According to GGA-PBEsol, NaAcS2 in P2/m has a magnetic moment of 0.00 μB/atom.
At the Quantum ESPRESSO (PBE, equivalent core) level, the −1% strained surface with H–Si–NH–Si(O)–F dimers shows a N 1s shift of -0.29 eV.
According to our DFT code (PBEsol), Si: the Si(001) surface with 1 P and 1 H added, structure d8a363 has an energy from the start of 0.19 eV.
At the r²SCAN level, SrRu6P4 in P-6m2 shows a volume of 14.2 Å³/atom.
At the PET-MAD level, CsCl-type ZrRu (110) shows an adsorption energy of whole N2 by a learned potential, which relaxed the structures of -1.52 eV.
At the r²SCAN level, LiPt3P (10-11) in P-62m shows a surface energy of 1.30 J/m2.
At the r²SCAN level, YOs2RhB2 (111) in Cmmm shows a surface energy of 2.45 J/m2.
At the r2SCAN+rVV10 level, the (001) surface of BaLaRh2Si2 in Pmma (remark: perhaps lowered by a distortion) shows a surface energy of 0.65 J/m2.
According to r2SCAN+rVV10, from the elastic constants, 3R-LaCuO2 has a longitudinal sound speed of a polycrystal of 5.18 km/s, a shear sound speed of a polycrystal of 2.18 km/s and a Debye temperature from the elastic constants of 269 K.
According to HSE, neighboring La–vacancy pair in HfO2 (4-fold vacancy site, Δμ(O) = −2.4 eV) has a depth of the first electron of 2.16 eV and a correlation energy U of 0.603 eV.
At the r²SCAN level, SmNi2As2 in I4/mmm shows a formation energy of -0.87 eV/atom.
According to r²SCAN, Ge: germanium with 2 C added and 3 Ge removed, structure 9bc8b5 has an energy from the start of -0.44 eV.
At the r²SCAN level, Sm4N2Se3 in C2/m shows a density of 6.51 g/cm³ and an energy above competing phases of -31 meV/atom.
At the GGA-PBE level, AcSi2 in P6/mmm shows a calculated band gap of 0.00 eV.
According to r²SCAN, LuFe2SiC in Cmcm has a volume of 13.0 Å³/atom.
According to r²SCAN, K2SnTeO6 in R3 has a hole self-trapping energy of 1.03 eV and a depth of the self-trapped hole's level of 2.64 eV.
According to HSE06+D3, NbBrCl in R-3 has a largest atomic moment of 0.20 μB, a magnetisation of 0.06 T and a lead of parallel spins over the best other order of 0.0 meV per magnetic atom.
At the r²SCAN level, orthorhombic LaGaO3 in Pnma shows a shear modulus of 89 GPa and a Young's modulus of 229 GPa.
At the HSE (25% exact exchange in Si, 33% in Ge) defect energies with mass action level, Ga-doped Ge (10^20.55 cm⁻³) grown at 900 °C (remark: in holes, at the solubility limit) shows a log10 of the doping limit per cm³ of 20.72.
At the r²SCAN level, SrHg2F6 in Immm shows a calculated least direct gap of 2.55 eV.
At the VASP (PBEsol with hybrid band edges) level, Be-doped cubic BN (10^18.8 cm⁻³) grown at 900 °C with an anion share of 0 (remark: in holes, at the solubility limit) shows a log10 of the doping limit per cm³ of 10.45.
According to r²SCAN, rock-salt SrO has a density of 5.01 g/cm³ and a cohesive energy of 5.29 eV/atom. In experiments on SrO (Fm-3m), the density is 5.1 g/cm³ (rock-salt) and the cohesive energy is 239.8 kcal/mol (atomization energy per formula unit).
According to HSE06+D3, CdAl2PoTe3 in P3m1 has a formation energy of -0.34 eV/atom.
At the r2SCAN+rVV10 level, RhSbS (201) in P2_13 shows a surface energy of 1.60 J/m2.
According to r2SCAN+D4, the (0001) surface of MoBS3 in P-3m1 has a surface energy of 0.11 J/m2.
At the r²SCAN level, the (136) surface of ZnAl8As9 in Imm2 shows a surface energy of 0.82 J/m2.
At the r²SCAN level, the (101) face of Ta9O21(AsO4) in I-4 shows a surface energy of 1.09 J/m2.
According to r2SCAN+rVV10, SrThSb in I4/mmm has a formation energy of -0.90 eV/atom.
At the GGA-PBE level, Ba3Pb5 (111) in Cmcm shows a work function of 2.55 eV.
At the r2SCAN+rVV10 level, Pb5Cr2V2O16 in C2 (no spin) shows a density of 6.56 g/cm³ and a cohesive energy of 5.05 eV/atom.
According to VASP (PBEsol with hybrid band edges), 4H-SiC, doped with 10^18.5 cm⁻³ Ga, grown at 2200 °C with anion share 0.8 has a log10 of the holes per cm³ of 15.18 and a supersaturation of -0.606 eV.
At the r2SCAN+rVV10 level, GdZnPO in R-3m shows a largest atomic moment of 6.85 μB, a magnetisation of 0.00 T and a lead of parallel spins over the best other order of -5 meV per magnetic atom.